Simulation summary

r2SCAN gives Sn substituting for Si at the (011) twin boundary in MnP-type NiSi (one solute atom per 0.66 nm²) (remark: not checked against measurements) a minimum segregation energy over all sites, relative to a substitutional site in bulk NiSi (negative if bound) of -0.15 eV.